First-principles data

## B2 MgRh
DFT (r2SCAN) results
heat of formation: -0.47 eV atom⁻¹

## Sm2Co15Ga2 (10-11) (R-3m)
DFT (r2SCAN) results
surface energy per unit area: 1.92 J/m2

## Ba3SbN (Imma), spin-paired calculation
DFT (r2SCAN) results
atomic volume: 33.5 Å³/atom

## Ga2GeSe (I-42d)
r2SCANh results
net magnetization: 0.00 μB per atom

## Li3Nd3Mo2O12 (Ia-3d)
DFT (r2SCAN) results
incompressibility: 135 GPa

## LiCaGaF6 (P-31c)
r2SCAN+rVV10 results
heat of formation: -3.48 eV atom⁻¹

## Co19Si8B4 (C2), (110) surface
DFT (r2SCAN) results
remark: on the Co side of (110), next to Co
H2O dissociation barrier relative to the adsorbed molecule at the r2SCAN level: 0.58 eV
r²SCAN transition state energy for dissociative chemisorption of H2O: -0.05 eV
EFS(H2O dissociation, adjacent fragments, r²SCAN): -1.36 eV

## SrV2O5 (Pmmn)
r2SCAN+U results
surface V_O formation energy: 4.40 eV

## BaTa2O6 (Pbam)
hybrid DFT (HSE06) results
heat of formation: -3.12 eV atom⁻¹

## NdAsO4 (I41/a)
hybrid DFT (HSE06) results
remark: 4f levels left out
calculated band gap Eg: 6.21 eV

## Pb3SnTe4 (Pm-3m)
r2SCAN+rVV10 results
atomic volume: 33.8 Å³/atom

## Cu2MgO4 (I41/a)
the study of doping limits (r2SCAN, against HSE06's band edges) results
p-type dopability limit above the valence band edge: 0.55 eV
n-type pinning energy below the CBM: -1.08 eV
doping limit (lesser of n-type and p-type): -1.08 eV

## La2CuGe6 (110) (Amm2)
DFT (r2SCAN) results
surface energy per unit area: 0.85 J/m2

## GdMn2Ge2 (103) (I4/mmm)
DFT (r2SCAN) results
H adsorption energy (r2SCAN): -0.08 eV
adsorption energy of NH2 calculated with the r²SCAN functional: -0.92 eV
atomic hydrogen adsorption energy minus NH2 adsorption energy from the r²SCAN meta-GGA: 0.83 eV

## Li3Ce4O4S4 (001) (I-42m)
DFT (r2SCAN) results
E_vac − E_VBM: 1.98 eV

## CsIr2O6 (Fd-3m)
DFT (r2SCAN) results
crystal density: 7.85 g cm⁻³
signed distance to the hull of all other phases (positive above): -52 meV/atom
E_coh: 4.59 eV atom⁻¹
total DOS at the Fermi energy: 0.42 per eV per atom